Calculated properties

Q: What does r2SCAN+rVV10 give for orthorhombic La2InBi5 [Cmmm, No. 65]?
A: The real part of the relative permittivity at 633 nm is -10 and the ε″(633 nm) is 23.

Task: estimate the DFT (r2SCAN) result for Zr2BS MAX phase.
Answer: real part of the relative permittivity at 633 nm 4.6 and ε″(633 nm) 14

Q: What does DFT (r2SCAN) give for hexagonal Ca2IrIn3 [P63/mmc, No. 194]?
A: The ε2^inter(3 eV) is 11 and the ε2^inter(5 eV) is 7.4.

Task: estimate the DFT (r2SCAN) result for Pd2PtSb4 [C2/m].
Answer: cell volume per atom 22.1 Å^3/atom

Q: What does DFT (r2SCAN) give for Rb2SiP4O13 [P-1]?
A: The enthalpy of formation is -2.48 eV per atom.

Task: estimate the DFT (r2SCAN) result for tetragonal UNi2Si2 [I4/mmm, No. 139].
Answer: bulk modulus K 147 GPa

Q: What does DFT (r2SCAN) give for Sr3O2(AsO4) [Cmc21]?
A: The largest local spin moment inside an integration sphere is 0.46 Bohr magnetons and the energy change from the most favourable altermagnetic order to the most favourable competing order is -4.0 meV per magnetic atom.

Task: estimate the r2SCAN+rVV10 result for NaCl-type TbBi.
Answer: n(Tb 5d) per atom summed over filled states 2.0, n(Bi 6s) per atom summed over filled states 1.6, occupied Bi 6s band centre relative to EF -10.83 eV, n(Bi 6p) per atom summed over filled states 3.8 and occupied Bi 6p band centre relative to EF -2.31 eV